Compound; Space group; Functional; Result; experiment
NaHgCl3; I-4m2; r²SCAN+rVV10; total magnetic moment per atom 0.00 μB/atom; -
CsCdSbS3; Ama2; hybrid DFT (HSE06); calculated direct band gap 3.45 eV; -
Pt2ZrSi; Cmcm; DFT (r2SCAN); average volume per atom 16.1 Å³/atom; -
LiCrVF6; P312; r²SCAN+U; D_calc 3.68 g/cm^3; -
cadmium thiogallate (CdGa2S4); -; hybrid DFT (HSE06); calculated band gap 3.37 eV; "band gap = 3.44 eV (298 K, direct; nature of gap disputed, absorption)"
Ba3AlAs3; Cmce; r²SCAN+rVV10; total magnetic moment per atom 0.00 μB/atom; -
Cs5PtAu3; Cmcm; DFT (r2SCAN); total magnetic moment per atom 0.00 μB/atom; -
TlI7; Pba2; r²SCAN+rVV10; "D_calc 5.49 g/cm^3; cohesion energy 1.74 eV atom⁻¹"; -
KNdO2; R-3m; DFT (r2SCAN); formation energy from the elements -2.85 eV atom⁻¹; -
Pu2Pt3Ga; R-3m; DFT-PBE; total magnetic moment per atom 1.86 μB/atom; -
Cs2KOsO6; Imm2; DFT (r2SCAN); average volume per atom 18.6 Å³/atom; -
YbNiSi2; Cmcm; DFT (r2SCAN); "D_calc 7.48 g/cm^3; signed distance to the hull of all other phases (positive above) -31 meV/atom; cohesion energy 4.77 eV atom⁻¹; D(E_F) 0.59 per eV per atom"; -
Sn3Ge2As2Te5; Cm; rev-vdW-DF2; formation energy from the elements -0.13 eV atom⁻¹; -
NiAs-type magnesium telluride; P6_3/mmc; DFT-PBE; "D_calc 4.73 g/cm^3; signed distance to the hull of all other phases (positive above) 48 meV/atom; cohesion energy 2.79 eV atom⁻¹"; MgTe (phase not stated): density = 3.86 g/cm³, cohesive energy = 571 kJ/mol (heats of formation)
GdRh2GeSi; P4/nmm; DFT (r2SCAN); "largest atomic magnetic moment 7.14 μB; μ_0M_s 0.00 T; absolute DOS spin polarization at E_F 0.0 %; energetic preference for ferromagnetism over the lowest-lying alternative ordering -31 meV per magnetic atom"; -
RuReO4; I4_1md; DFT (r2SCAN); average volume per atom 10.7 Å³/atom; -
CaSnF6; Fm-3m; DFT-PBE; "D_calc 2.92 g/cm^3; signed distance to the hull of all other phases (positive above) -124 meV/atom; cohesion energy 4.57 eV atom⁻¹"; -
Mn2F5; C2/c; r²SCAN+U; "D_calc 3.73 g/cm^3; signed distance to the hull of all other phases (positive above) 31 meV/atom"; Mn2F5 (phase not stated): density = 3.93 g/cm³ (powder, X-ray density from the cell, X-ray diffraction)
vanadium oxysulfate; Cc; r²SCAN+U; formation energy from the elements -1.92 eV atom⁻¹; VO(SO4) (phase not stated): formation enthalpy = -312.5 kcal/mol (298 K)
Pb2Bi2O4Te; I4_1/amd; r²SCAN+rVV10; average volume per atom 24.0 Å³/atom; -
MnOF; Pmn2_1; r²SCAN+rVV10; total magnetic moment per atom 0.00 μB/atom; -
NaCrTe2; R-3m; DFT-PBE; "D_calc 5.15 g/cm^3; signed distance to the hull of all other phases (positive above) -9 meV/atom; cohesion energy 3.01 eV atom⁻¹"; -
NaLa3Fe4O12; I4/mmm; DFT (r2SCAN); total magnetic moment per atom 0.00 μB/atom; -
Cu3V2F12; P-1; r²SCAN+U; average volume per atom 11.7 Å³/atom; -